First-principles data

- tetragonal Mg<sub>2</sub>CdZnSe<sub>4</sub> [I-42m]: DFT (r2SCAN) total magnetic moment per atom 0.0 Bohr magnetons per atom
- tetragonal Bi<sub>7</sub>FeGa<sub>16</sub>S<sub>32</sub> [I4]: DFT (r2SCAN) (remark: the magnetic order is undecided) total magnetic moment per atom 0.1 Bohr magnetons per atom
- orthorhombic Ni<sub>5</sub>MnO<sub>4</sub>(BO<sub>3</sub>)<sub>2</sub> [Pnma]: r²SCAN+U total magnetic moment per atom 0.0 Bohr magnetons per atom
- orthorhombic PbCuO<sub>2</sub>Cl [Cmcm]: r²SCAN+rVV10 total magnetic moment per atom 0.0 Bohr magnetons per atom
- PmAg3Te3 [R-3]: DFT (r2SCAN) (remark: 4f moments left out) total magnetic moment per atom 0.0 Bohr magnetons per atom
- cubic Hf<sub>2</sub>TcOs [Fm-3m]: DFT (r2SCAN) total magnetic moment per atom 0.0 Bohr magnetons per atom
- trigonal La<sub>8</sub>Ti<sub>8</sub>Sb<sub>7</sub>PO<sub>48</sub> [P312]: HSEsol total magnetic moment per atom 0.0 Bohr magnetons per atom
- tetragonal MgIn<sub>2</sub>SnAs<sub>4</sub> [I-42m]: DFT (r2SCAN) total magnetic moment per atom 0.0 Bohr magnetons per atom
- hexagonal Hf<sub>5</sub>Sn<sub>3</sub>C [P6<sub>3</sub>/mcm]: DFT (r2SCAN) total magnetic moment per atom 0.0 Bohr magnetons per atom
- Mg7HgZn4O12 [P3m1]: r²SCANh total magnetic moment per atom 0.0 Bohr magnetons per atom
- tetragonal AgCuHgSiS<sub>4</sub> [I-4]: DFT (r2SCAN) total magnetic moment per atom 0.0 Bohr magnetons per atom
- tetragonal AgHg<sub>2</sub>GaTe<sub>4</sub> [I-42m]: hybrid DFT (HSE06) total magnetic moment per atom 0.0 Bohr magnetons per atom
- hexagonal PrAuPb [P6<sub>3</sub>/mmc]: DFT (r2SCAN) (remark: 4f moments left out) total magnetic moment per atom 0.0 Bohr magnetons per atom
- Th2S3-type Ti<sub>2</sub>O<sub>3</sub>: r²SCAN+rVV10 total magnetic moment per atom 0.0 Bohr magnetons per atom
- LaLu15O16Se8 [Cm]: r²SCANh total magnetic moment per atom 0.0 Bohr magnetons per atom
- Co2Si-type Sr<sub>2</sub>Ge: hybrid DFT (HSE06) total magnetic moment per atom 0.0 Bohr magnetons per atom
- CO2 [Pa-3]: r²SCAN+rVV10 total magnetic moment per atom 0.0 Bohr magnetons per atom
- rock-salt ScN [Fm-3m]: r²SCANh total magnetic moment per atom 0.0 Bohr magnetons per atom
- Zr3Ni3Sb4 [I-43d]: DFT (r2SCAN) total magnetic moment per atom 0.0 Bohr magnetons per atom
- LT-ZrMo<sub>2</sub>O<sub>8</sub>: hybrid DFT (HSE06) total magnetic moment per atom 0.0 Bohr magnetons per atom
- monoclinic KBiO<sub>2</sub> [C2/c]: hybrid DFT (HSE06) total magnetic moment per atom 0.0 Bohr magnetons per atom
- triclinic Sr<sub>8</sub>Zr<sub>7</sub>WO<sub>24</sub> [P-1]: r²SCAN0 total magnetic moment per atom 0.0 Bohr magnetons per atom
- monoclinic ZnWO<sub>4</sub> [P2/c]: r²SCAN+rVV10 total magnetic moment per atom 0.0 Bohr magnetons per atom
- orthorhombic Pr<sub>4</sub>Ni<sub>3</sub>Zn [Pmm2]: DFT (r2SCAN) (remark: 4f moments left out) total magnetic moment per atom 0.0 Bohr magnetons per atom